Mg2AuZn3 (No. 166), Cu on the Mg site, substituted fraction x = 1/8 by DFT-LDA (remark: doubtful: it includes the strain energy of another functional's geometry) → ΔE_sub 0.87 eV
D022 tantalum trialuminide, Pb on the Al site (site 1 of 2), substituted fraction x = 1/27 by SevenNet-l3i5 (machine-learned potential) → ΔE_sub 1.80 eV
Ca3Mg7In4 (P-1), Ba substituting for Ca (18-fold site), 1 in 6 by GGA-PBEsol → ΔE_sub -0.11 eV
InPS2Se2 (No. 1), Si on the In site, substituted fraction x = 1/6 by PET-OMAD-S (machine-learned potential) → ΔE_sub 0.39 eV
Rb2ScAgF6 (No. 139), O on the F site, substituted fraction x = 1/18 by r²SCAN → ΔE_sub 3.39 eV
ordered In0.25Ga0.75P0.5Sb0.5 (No. 115), Si on the Ga site (next to 4 Sb), substituted fraction x = 1/12 by DFT-LDA (remark: doubtful: it includes the strain energy of another functional's geometry) → ΔE_sub 1.11 eV
magnesium acetylide (MgC2) (No. 136), Pb on the Mg site, substituted fraction x = 1/16 by MS-PBEl → ΔE_sub 4.02 eV
In3Te4 (R-3m), Co substituting for In (site 1 of 2), 1 in 12 by DFT-LDA (remark: doubtful: it includes the strain energy of another functional's geometry) → ΔE_sub 1.25 eV
Ga3AlN3P (No. 160), As on the N site, substituted fraction x = 1/12 by AM05 (remark: doubtful: it includes the strain energy of another functional's geometry) → ΔE_sub 1.12 eV
ZnIn2SnAs4 (I-42m), Au substituting for Zn, 1 in 4 by r2SCAN+SOC (remark: doubtful: it includes the strain energy of another functional's geometry) → ΔE_sub 1.29 eV
gamma-silver sulfide iodide, Te on the I site, substituted fraction x = 1/9 by r2SCAN+D3(BJ)-ATM → ΔE_sub 1.29 eV
Ga4Al3P7 (No. 146), O on the P site (site 3 of 3), substituted fraction x = 1/21 by vdW-DF2 → ΔE_sub -0.93 eV
hexagonal YGaO3 (No. 185), Re on the Ga site, substituted fraction x = 1/6 by SevenNet-0 (machine-learned potential) (remark: doubtful) → ΔE_sub 3.64 eV
Ba2WO5 (Pnma), Pb substituting for W, 1 in 4 by r2SCAN+rVV10 (remark: doubtful: it includes the strain energy of another functional's geometry) → ΔE_sub 9.05 eV
BaMg6Sn2 (P4/mmm), Ag substituting for Mg (14-fold site), 1 in 24 by GGA-PBEsol → ΔE_sub -0.24 eV
YNiSi (No. 109), Co on the Ni site, substituted fraction x = 1/10 by TM (remark: doubtful: it includes the strain energy of another functional's geometry) → ΔE_sub 0.51 eV
ordered In0.4Ga0.6P0.6As0.4 (No. 8), Mg on the Ga site (site 2 of 3), substituted fraction x = 1/9 by GGA-PBEsol (remark: doubtful) → ΔE_sub 0.13 eV
InAl2BP4 (R3m), Ga substituting for Al (site 1 of 2), 1 in 8 by vdW-DF-cx (remark: doubtful: it includes the strain energy of another functional's geometry) → ΔE_sub 0.46 eV
MgYCuP2 (P3m1), In substituting for Mg, 1 in 9 by PET-OMat-S (machine-learned potential) → ΔE_sub 1.44 eV
Mg3Cd2ZnTe6 (P-4m2), Bi substituting for Te (site 2 of 3), 1 in 24 by GGA-PBEsol (remark: doubtful) → ΔE_sub 2.14 eV
akimotoite (MgSiO3) (R-3), Ru substituting for Si, 1 in 14 by BLYP (remark: doubtful: it includes the strain energy of another functional's geometry) → ΔE_sub 5.37 eV
ordered CaPd2Sn0.5Si1.5 (No. 115), In on the Sn site, substituted fraction x = 1/4 by BLYP (remark: doubtful: it includes the strain energy of another functional's geometry) → ΔE_sub -0.19 eV
CaCu3 (No. 166), Cd on the Ca site, substituted fraction x = 1/8 by PET-OMAD-S (machine-learned potential) → ΔE_sub 1.12 eV
TaW4Mo3 (No. 47), Re on the Mo site (site 1 of 2), substituted fraction x = 1/12 by r2SCAN+rVV10 → ΔE_sub -0.10 eV
rock-salt ScSe (Fm-3m), Pd substituting for Sc, 1 in 16 by PET-OMat-S (machine-learned potential) → ΔE_sub 1.01 eV
Ba5V5O14 (No. 164), F on the O site (2-fold site), substituted fraction x = 1/14 by OFR2 (remark: doubtful: it includes the strain energy of another functional's geometry) → ΔE_sub 0.71 eV
CsCaInBr6 (No. 149), K on the Cs site, substituted fraction x = 1/6 by PET-OMat-S (machine-learned potential) → ΔE_sub 0.33 eV
RbCuTe3 (No. 15), Cd on the Cu site, substituted fraction x = 1/6 by GGA-PBEsol → ΔE_sub -0.31 eV
ordered SnS1.5Te0.5 (No. 1), As on the Te site (site 1 of 2), substituted fraction x = 1/4 by r²SCAN (remark: doubtful: it includes the strain energy of another functional's geometry) → ΔE_sub 0.65 eV
Pd4NiAlP (P4/mmm), Cu substituting for Pd, 1 in 16 by r²SCAN → ΔE_sub 0.79 eV
ordered Hf0.5Zr0.5Cu3 (No. 25), Fe on the Cu site (site 3 of 4), substituted fraction x = 1/24 by r2SCAN+rVV10 → ΔE_sub 1.07 eV
TlCoB2O6 (No. 148), Ni on the Co site, substituted fraction x = 1/4 by r²SCAN (remark: doubtful: the cells may be in different spin or electronic states, so their differences needn't come from the stated change) → ΔE_sub 2.22 eV